DFT results

We ran DFT-LDA on Al₄PAsSb₂ (P3m1) and found that its formation energy is -0.3 eV per atom.